Computed values

Within LDA (VWN), BaSrBi3Sb3 in P-4m2 (remark: doubtful: it includes the strain energy of another functional's geometry) is found to have an E_mix (ref. BaSrBi6 and BaSrSb6, both P4/mmm) of 0.074 meV atom⁻¹.